First-principles data

| crystal | space group | system | method | remark | energy of substitution [eV] |
|---|---|---|---|---|---|
| VPtSe4 | - | W substituting for V in a sheet, 1 in 6 | GAM | doubtful: it includes the strain energy of another functional's geometry | 1.68 |
| FeAl | Pm-3m | Nb substituting for Fe, 1 in 16 | PBEsol | - | 1.25 |
| MoP | P3m1 | Au substituting for Mo, 1 in 18 | PET-MAD-S 1.6 (machine-learned potential) | - | 3.29 |
| monoclinic ScHf$_{5}$N$_{6}$ | C2/m | N-site S (SN) (site 1 of 2), 1-in-18 replacement | PET-MAD-S 1.6 (machine-learned potential) | - | 2.44 |
| Heusler Rh2CuSn | Fm-3m | Ru substituting for Rh, 1 in 16 | r²SCAN+SOC | - | 1.04 |
| tetragonal GaAl$_{3}$N$_{4}$ | P$\bar{4}$m2 | Al-site Zn (ZnAl) (site 2 of 2), 1-in-24 replacement | PET-OMat-S+D3(BJ) (machine-learned potential) | - | 3.69 |
| hexagonal Ca$_{2}$Cu$_{3}$Ge | P6$_{3}$/mmc | Ge-site Ga (GaGe), 1-in-6 replacement | PBEsol | - | 0.26 |
| tetragonal HfCu$_{4}$Zn$_{4}$ | I4/mmm | Zn-site Li (LiZn), 1-in-12 replacement | HSE06 | - | -0.17 |
| monoclinic MgY$_{3}$Cu$_{8}$ | Cm | Cu-site Pd (PdCu) (site 3 of 4), 1-in-24 replacement | PET-OMAD-S (machine-learned potential) | - | -1.14 |
| tetragonal InGaSn$_{2}$ | P4/mmm | Ga-site Zn (ZnGa), 1-in-8 replacement | r²SCAN | doubtful: the k-mesh, or the interpolation on it, may be too coarse | 0.66 |
| orthorhombic YCu$_{4}$Ga | Cmmm | Ga-site In (InGa), 1-in-6 replacement | BLYP | doubtful: it includes the strain energy of another functional's geometry | 0.67 |
| tetragonal BaIrGe | P4/nmm | Ge-site As (AsGe), 1-in-16 replacement | BEEF-vdW | doubtful: it includes the strain energy of another functional's geometry | -0.31 |